First-principles data

According to r²SCAN+rVV10, an NbOI2-type monolayer of NbOCl2 (at -1% biaxial strain, relaxed from a polar start) (remark: not checked against measurements) has a lattice parameter along the metal-oxygen chain axis of 3.827 Å, a lattice constant along the halide-bridged axis of 6.613 Å, a vertical centre-to-centre distance between the highest and lowest atoms of 3.92 Å, a metal dimerization Δ = d_long − d_short of the M–M distances across the halogen bridges of 0.797 Å, an in-plane 2D polarization of 101 pC/m and a cation effective charge over the full polar displacement of 10.2 e.